Simulation summary

[DFT-r2SCAN] Al5 N1 P4 [I-4, tetragonal] (remark: without LO-TO splitting): highest Γ-point phonon frequency = 590 cm-1
[DFT-HSE06] Zn4IrCu [I4/mmm] (remark: without LO-TO splitting): highest Γ-point phonon frequency = 269 cm-1
[r²SCAN+rVV10] Ir2 S1 Se5 Zr1 [Cm, monoclinic], at p = 1.5 GPa (remark: without LO-TO splitting): highest Γ-point phonon frequency = 343 cm-1
[DFT-r2SCAN] Sc3C2 [P-3m1], at 5 GPa (remark: without LO-TO splitting): highest Γ-point phonon frequency = 626 cm-1
[DFT (LDA)] As1 Ga1 In3 Sb3 [Pmm2, orthorhombic] (remark: without LO-TO splitting): highest Γ-point phonon frequency = 220 cm-1
[MACE-MPA-0 (machine-learned potential)] Hf2 Rh1 [I4/mcm, tetragonal] (remark: without LO-TO splitting): highest Γ-point phonon frequency = 202 cm-1
[DFT-PBEsol] As4 Hg1 In4 S1 [R3m, rhombohedral], in the unit cell of HgIn4P4S (remark: without LO-TO splitting): highest Γ-point phonon frequency = 335 cm-1
[PET-OMat-S+D3(BJ) (machine-learned potential)] Cd2 Mg1 S1 Se1 Te1 [Cm, monoclinic], +3% biaxial strain parallel to (001), zero out-of-plane strain (remark: without LO-TO splitting): highest Γ-point phonon frequency = 305 cm-1